We ran DFT-PBEsol on dicobalt germanide (Co2Ge) [P4/nmm] and found that its density of states N(E) averaged over approximately EF ± 0.2 eV is 1.185 states/eV per atom, its spin polarization near EF is -70.35 % and its highest spin moment of any atom is 0.987 Bohr magnetons.
We ran DFT-PBEsol on the (101) surface of Zr4AuAs [P4/mcc] (6.3 Å film) and found that its density of states N(E) averaged over approximately EF ± 0.2 eV is 1.218 states/eV per atom.